DFT results

Crystal; Space group; Case; Method; Remark; Result
K₂TiWO₆; No. 38; -; SevenNet-0 (machine-learned potential); without LO-TO splitting; highest zone-center phonon frequency 791 cm-1
ZnHgSeTe; No. 160; -; DFT (PBEsol); without LO-TO splitting; highest zone-center phonon frequency 175 cm-1
Ba₂MnF₆; No. 64; -; PBE+U; -; net magnetic moment 0.00 μB/atom
LaRu₃Si₂; No. 191; under 12 GPa pressure; DFT (r2SCAN); "doubtful: it relaxed to a cell whose proportions differ from the given one's by over 8%; without LO-TO splitting"; highest zone-center phonon frequency 488 cm-1